When CH2OH adsorbed on a (211) iridium surface already carrying 1.6 acetylacetonate groups per square nanometer (1.82 nm² cell, acac: acetylacetonate) is calculated with optB88-vdW//rev-vdW-DF2 (remark: the same calculation in rev-vdW-DF2 missed its lab check on clean surfaces; the layer has a lower arrangement that the search missed; the search may have missed a lower arrangement of the layer), the formation energy E_f with respect to gaseous CH4, H2O and H2 is 0.27 eV.
When gaseous HfMeCl2 (name: dichloro(methyl)hafnium) is calculated with binary-encounter-Bethe (BEB) theory on G0W0 levels//ωB97X-D3(BJ) (remark: not checked against measurements), the maximum total electron-impact ionization cross section is 15.0 Å² and the electron energy E_max at peak ionization cross section is 66 eV.
We ran r2SCAN-D4/SMD//B3LYP-D4 on the Si-Si bond oxidation of SiH3-SiH3 (silicon cluster model) by Cl2 in aqueous solution (one-step oxidation pathway at c_etchant = 1 M, model with 3 additional explicit H₂O) (remark: this method missed its lab check; the change with temperature is unreliable) and found that its log10 of the Eyring rate constant per bond (s⁻¹) at 80 °C and 1 M etchant is 0.1.
We ran DFT-HSE06 on Cl on O's site in amorphous Ga-Zn oxide (Ga:Zn = 5:1) (mean over sites) (remark: a learned potential made the glass; not checked against measurements) and found that its Fermi level, counted upwards from the conduction band minimum, at which the ion takes two electrons and parts into a neutral O vacancy and a distant ion (charge +1) is -0.38 eV.
When vacancy-mediated migration of Rh in hexagonal NbN (niobium nitride) (#187) (N-site substitutional–vacancy pair, vacancy also on the N site) is calculated with optB86b-vdW on r2SCAN geometries (remark: not checked against measurements), the Eb(solute–vacancy), with Eb > 0 for attraction is 0.83 eV.
When a defect pair of a substitutional O impurity at the N site and a N-site vacancy in β-silicon nitride (N sites with 3 Si ligands, mean bond length 1.73 Å, and 3 Si ligands, mean bond length 1.74 Å, net spin moment 0 μB when the charge is 0 and 1 μB when it is -1, metastable geometry at charge 0) is calculated with HISS (remark: such values missed their lab check), the lattice relaxation energy in charge state 0, starting from the relaxed structure of charge state -1 is 1.02 eV, the Huang–Rhys factor for lattice relaxation after the charge-state change -1 → 0, evaluated in charge state 0 is 29, the effective mode energy in charge state 0, one-dimensional 0/-1 configuration coordinate is 30 meV, the lattice relaxation energy in charge state -1, starting from the relaxed structure of charge state 0 is 1.36 eV, the Huang–Rhys factor for lattice relaxation after the charge-state change 0 → -1, evaluated in charge state -1 is 35 and the effective mode energy in charge state -1, one-dimensional 0/-1 configuration coordinate is 35 meV.
When Co(tmeda)Cl2(ads) + H(ads) → Co(tmeda)Cl(ads) + HCl(ads) on Co(0001) (tmeda: tetramethylethylenediamine) is calculated with optB88-vdW//rev-vdW-DF2 (remark: this method puts whole depositions too far uphill; a bond is so stretched that an adsorbate may be little more than its pieces; a pose with a barely broken bond is lower), the ΔEr (each adsorbed species calculated separately) is 1.73 eV.
When an In atom (with a share of the trapped electrons; neighbours O at 2.20, 2.20, 2.25 and 2.30 Å; nearest metal Zn at 2.60 Å; 1.84 Å from the defect) at an O vacancy (charge 0; the missing O was bonded to 1 In and 2 Zn; nearest metals Zn at 1.7 Å, In at 1.8 Å, Zn at 2.4 Å, In at 3.5 Å and In at 3.5 Å) in amorphous In-Zn oxide (In:Zn = 2:1) is calculated with DFT-r2SCAN (remark: such values missed their lab check, which had only other elements; a learned potential made the glass; includes a lasting rearrangement of the glass), the ¹¹⁵In NMR quadrupolar coupling parameter C_Q is -240 MHz and the quadrupolar asymmetry parameter ηQ is 0.79.